Computed values

clean (010) face of orthorhombic NiSi (Pnma, shortest axis b), Zn atom (bonded to 2 C, and to 2 Ni and Si of the surface) of intact adsorbed ZnEt2, adsorbed at a surface density of 0.44 × 10¹⁴ per cm² / PBEsol ΔSCF on r²SCAN+rVV10 geometries (remark: its lab check passed, but had no case like this; the thin slab distorts; the surface is metastable, as it has a lower form; its calibration, in a metal, may not carry over; at best metastable, as a reacted form is lower) / binding energy of the Zn 2p3/2 photoemission line (zero at the Fermi level, calibrated using one measured line) 1021.40 eV
bare wurtzite ZnO(10-10) surface, surface Zn atom (bonded to 3 O, and to O of the adsorbate; 0.1 Å above the adsorbate-free surface's top heavy atom) beside reacted MoO2Cl2 (split into ClMoO2 (on O and Zn) and Cl (on Zn)), adsorbed at a surface density of 0.75 × 10¹⁴ per cm² / r²SCAN ΔSCF on r²SCAN+rVV10 geometries (remark: its lab check passed, but had no case like this; its calibration, in a metal, may not carry over; other products may be lower) / BE(Zn 2p3/2) relative to E_vac of the surface prior to adsorption (single-line experimental calibration) 1026.50 eV
bare zinc-blende ZnS(110), surface Zn atom (bonded to 3 S, and to S of the adsorbate; 0.2 Å below the adsorbate-free surface's top heavy atom) beside intact adsorbed EtSH, coverage 0.82 per nm² / PBEsol ΔSCF on r²SCAN+rVV10 geometries (remark: its lab check passed, but had no case like this; its calibration, in a metal, may not carry over) / BE(Zn 2p3/2) relative to E_vac of the surface prior to adsorption (single-line experimental calibration) 1027.10 eV
Si(100)-(2×1), with one Cl on each dimer atom, Zn atom (in CH3Zn; bonded to C, and to Cl of the surface) of reacted ZnMe2 (split into CH3ClZn (with Cl from the slab, with no bond to the surface) and CH3 (on Si)), coverage 0.85 per nm² / r²SCAN ΔSCF on r²SCAN+rVV10 geometries (remark: its lab check passed, but had no case like this; its calibration, in a metal, may not carry over; other products may be lower) / BE(Zn 2p3/2) relative to E_vac of the surface prior to adsorption (single-line experimental calibration) 1028.51 eV